- GaPtSrBa in R3m, no. 160, under 2 GPa pressure: DFT-HSE06 calculated energy gap 0.0 eV
- Cr2FeS4 in C2/m, no. 12, under 3 GPa pressure: DFT-PBEsol calculated energy gap 0.0 eV
- Mg6SO3Se2 in P1: evGW0@r2SCAN calculated energy gap 3.8 eV
- BiRhZr in F-43m, no. 216: DFT-HSE06 calculated energy gap 1.3 eV